Task: estimate the SevenNet-l3i5 (machine-learned potential) result for CoPtSi4 in R-3m.
Answer: volume per atom 14.2 Å³/atom

Task: estimate the DFT (LDA) result for ordered Ge0.5Si0.5P(010) surface in Cm (8.6 Å film).
Answer: theoretical VBM–CBM gap 0.00 eV

Task: estimate the r²SCAN+rVV10 result for a 2D form of SnPb3O4 (remark: doubtful).
Answer: VBM depth below vacuum 5.26 eV

Q: What does DFT-PBE give for Ti3Co in Pm-3m?
A: The N(E) within ~0.4 eV of EF is 1.708 states/eV per atom.